B4 zinc oxide, Fe_Zn, charge +1, spin 5/2, about C3v symmetry, nucleus: Zn with 4 O at 1.95 to 2.03 Å, 3.26 Å from the atom with the most spin, mean of 9 alike by r²SCAN on HSE06 geometries => ⁶⁷Zn electric quadrupole coupling e²qQ/h 11.0 MHz, Voronoi atomic spin population ρ 0.007 electrons